Computed values

PET-MAD-S 1.6 (machine-learned potential) predicts that Si7C (space group P-43m) has a mixing enthalpy (reference states: C and Si, both in space group Fd-3m) of 164.4 meV atom⁻¹. GFN1-xTB (tight binding) gives 3C-CSi (space group F-43m) a mixing enthalpy (reference states: C and Si, both in space group Fd-3m) of 27.53 meV atom⁻¹. DFT-PBEsol predicts that SiC3 (space group P-4m2) (remark: doubtful: the cell and its end members may not have kept one structure) has a mixing enthalpy (reference states: C and Si, both in space group Fd-3m) of 403.6 meV atom⁻¹. DFT-PBE gives C3Si5 (space group P-43m) a mixing enthalpy (reference states: C and Si, both in space group Fd-3m) of 156.9 meV atom⁻¹.